DFT results

1. tetragonal FeCuAl2 (space group P4/mmm, tetragonal): DFT-r2SCAN maximum local magnetic moment 1.30 μ_B, magnetisation μ0M 0.00 T, modulus of the electron spin polarization P(EF) 0.00 %, ferromagnetic stabilization energy relative to the lowest competing magnetic order -88 meV per magnetic atom
2. tetragonal Mo3Be4B4 (space group I4/mmm, tetragonal): DFT-r2SCAN crystallographic density Dx 6.25 g/cc, E_compound − E_competing phases 37 meV atom⁻¹, cohesive energy Ec 5.49 eV/atom, DOS(EF) 0.31 per eV per atom
3. trigonal Co3TiS5 (space group P-3m1, trigonal): r2SCAN+rVV10 heat of formation -0.84 eV/atom
4. cubic TiWMn2 (space group Fm-3m, cubic): DFT-r2SCAN modulus of elasticity in shear 134 GPa, E-modulus 343 GPa